Calculated properties

Formula	Symmetry	System	Theory	Remark	Result
gas-phase ion-pair dissociation e⁻ + SnH2(SiH3) → SnH(SiH3)⁺ (rearranged) + H⁻ + e⁻	-	-	B2GP-PLYP-D3(BJ)//ωB97X-D3(BJ)	not checked against measurements	thermochemical threshold energy at 0 K 8.84 eV
the gas-phase reaction HfCp2Me2 + NH3 → HfCpMe2(NH2) + CpH	-	-	r2SCAN-D4//PBE0-D3(BJ)	not checked against measurements; the barrier from the reactants' complex may be much higher	activation enthalpy at 298 K (one step, from separated reactants) 120.4 kJ/mol
a-InGaZnO4 (low density, 4.75 g/cc)	-	Ga atom (neighbours O at 1.80, 1.82, 1.86 and 1.88 Å; nearest metal Ga at 2.75 Å; 4.09 Å from the defect) at interstitial H (charge 0; as H on metal; nearest metals Zn at 1.6 Å, Ga at 3.5 Å, Ga at 4.1 Å, Ga at 4.2 Å and In at 4.4 Å)	HSE06 on r2SCAN geometries	a learned potential made the glass; this method's Ga and In couplings were 30 to 70% too small in two measured radicals; the isotropic part lacks core polarization; this form is never the stable one in HSE06	isotropic ⁶⁹Ga hyperfine coupling -10.0 MHz; principal ⁶⁹Ga hyperfine value (smallest in size) -2.9 MHz; principal ⁶⁹Ga hyperfine value (middle in size) -13.1 MHz; principal ⁶⁹Ga hyperfine value (largest in size) -14.0 MHz
MeSO3H adsorbed on hydroxylated anatase TiO2(001), with 4.7 terminal OH per nm²	-	coverage 0.78 per nm², reacted: split into CH3SO3 (on Ti) and H (on O), 1 O-H bond opened	RPBE-D3//r2SCAN+rVV10	not checked against measurements; the real surface's reconstruction is left out; other products may be lower	reactive adsorption energy from the gas (negative if exothermic) -1.00 eV
dissociation of adsorbed SiHF3 into adsorbed SiHF2 and F on Mo(110)	-	-	harmonic transition-state theory on r2SCAN+rVV10//rev-vdW-DF2	the same calculation in rev-vdW-DF2 missed its lab check on barriers; the path may rise further; it probably has a faster way to split; only an estimate, as no saddle converged	log10 of the forward rate constant in s⁻¹ (200 °C) 10.6; log10 of the forward rate constant in s⁻¹ (300 °C) 10.9; log10 of the forward rate constant in s⁻¹ (400 °C) 11.1; log10 of the backward rate constant in s⁻¹ (300 °C, per site at unit coverages) -0.8; log10 of the reaction probability per collision from the gas (300 °C) -1.6
intralayer interstitial Se_i in free-standing Janus 2H WSSe monolayer	-	-	HSE06	the same atoms are lower as another defect; not checked against measurements	formation energy when neutral (from solid Se) 7.06 eV
the reaction CH3CH2CH* → CH3CH2C* + H* on Si-terminated NiSi2(111)	-	-	harmonic transition-state theory on r2SCAN+rVV10//rev-vdW-DF2	the same calculation in rev-vdW-DF2 missed its lab check on barriers	log10 of the forward rate constant in s⁻¹ (200 °C) -2.7; log10 of the forward rate constant in s⁻¹ (300 °C) 0.1; log10 of the forward rate constant in s⁻¹ (400 °C) 2.1; log10 of the backward rate constant in s⁻¹ (300 °C, per site at unit coverages) 4.7
single ruthenium atom substituted into the platinum lattice 2.3 Å beneath the (111) face	-	-	r2SCAN+rVV10 on rescaled rev-vdW-DF2 geometries	the same calculation in rev-vdW-DF2 missed its lab check on pure metals	substitution energy (Ru taken from solid Ru, Pt returned to solid Pt) 0.00 eV; segregation energy (from the like site 4.6 Å deep, negative if this site is favored) 0.00 eV
one Si atom occupying the Co lattice site 1.9 Å below the Co/Si-terminated (110) face of CoSi2	-	-	r2SCAN+rVV10 on rescaled rev-vdW-DF2 geometries	the same calculation in rev-vdW-DF2 missed its lab check on pure metals; metastable, as a structure with a displaced host atom lies lower	substitution energy (Si taken from solid Si, Co returned to ferromagnetic solid Co) 1.69 eV; segregation energy (from the like site 3.8 Å deep, negative if this site is favored) -0.17 eV
GaNiY	Pnma, #62	r2SCAN-relaxed structure, b < a < c	r2SCAN + Boltzmann transport with a constant mean free path	not checked against measurements	transverse orbital magnetoresistance Δρ/ρ (averaged over three axes, with field times mean free path at 100 T nm) 2.2 %; transverse orbital magnetoresistance Δρ/ρ (averaged over three axes, with field times mean free path at 1000 T nm) 48 %; longitudinal orbital magnetoresistance Δρ/ρ (averaged over three axes, with field times mean free path at 100 T nm) 1.3 %; longitudinal orbital magnetoresistance Δρ/ρ (averaged over three axes, with field times mean free path at 1000 T nm) 25 %
dissociation of adsorbed CO2 into adsorbed CO and O on Ir(211)	-	-	r2SCAN+rVV10//rev-vdW-DF2	not checked against measurements	reaction energy (each species adsorbed separately) -1.40 eV
the gas-phase dissociative electron attachment e⁻ + Al(NMe2) → Al⁻ + NMe2	-	-	r2SCAN-D4//ωB97X-D3(BJ)	not checked against measurements	thermochemical threshold energy at 0 K 2.95 eV
4H-SiC	-	Ga-for-C substitution (Ga_C), polytype 4H, site C_h, q = -1, N_def = 1E20 cm^-3, carrier scattering excluded, direction-averaged	PBEsol (partly with r2SCAN force constants) + T-matrix and Boltzmann transport	the same calculation in r2SCAN missed its lab check on dopants that give free carriers	lattice thermal conductivity at 300 K (with only the defect's mass change) 198 W/(m K)
Cu2BaP4	Fddd, #70	r²SCAN geometry, a < b < c setting	r²SCAN	-	mean Fermi velocity 4.14 ×10⁵ m/s
baddeleyite-type HfO2	-	missing Hf atom (V_Hf), μ_tot(q = -1) = 1 μB, μ_tot(q = -2) = 0 μB, q = -2 in a metastable atomic configuration	r²SCAN	one charge is never the lowest (negative U); such values missed their lab check	relaxation energy (charge -2, from the geometry of charge -1) 1.77 eV
In-Zn-O in the amorphous phase (In:Zn at. ratio 1:2)	-	In atom (bonded to 4 O; 3.33 Å from the defect) at an O vacancy holding two H (charge +2; as one H on metal and a hydroxyl; the missing O was bonded to 2 In and 2 Zn; nearest metals Zn at 2.0 Å, In at 2.1 Å, In at 2.6 Å, Zn at 3.0 Å and Zn at 3.0 Å)	LAK on r2SCAN geometries	such values missed their lab check, which had only other elements; a learned potential made the glass	quadrupole coupling C_Q of ¹¹⁵In -142 MHz